{"compound": "AuNi9In2", "space_group": "Cmmm", "system": "at 6 GPa", "method": "GGA-PBE", "V/N [Å³ per atom]": 12.5}
{"compound": "ZrWO5", "space_group": "Pm", "system": "-1% biaxial strain in the (001) plane", "method": "PET-MAD-S 1.6 (machine-learned potential)", "V/N [Å³ per atom]": 13.4}
{"compound": "YNb3C3", "space_group": "P-6m2", "system": "-1.5% biaxial strain in the (0001) plane", "method": "PET-OMAD-S (machine-learned potential)", "remark": "doubtful: it relaxed to a cell whose proportions differ from the given one's by over 8%", "V/N [Å³ per atom]": 15.7}
{"compound": "Pb2MgMoO6", "space_group": "I4/m", "method": "revPBE+U", "V/N [Å³ per atom]": 13.3}